Calculated properties

Compound  Symmetry  System  Theory  Result
Ti3HfCu2  P4/mmm  -  DFT-PBEsol  lowest optical-branch frequency at the BZ center (negative for an imaginary mode) 88.23 cm^-1
monoclinic MgPb2Se4Sn  P2/m  -  DFT-HSE06  ΔHf -0.7 eV per atom
orthorhombic CdHgMg2S2Se2  Pmm2  (010)-plane biaxial strain: +3%, cell clamped out of plane  DFT-r2SCAN  E_strain 16.86 meV per atom; mean in-plane stress σ∥ (positive = tensile) 3.283 GPa
orthorhombic Hf3Ir6LiMg2  Immm  -  DFT-PBEsol  average volume per atom 15 A^3/atom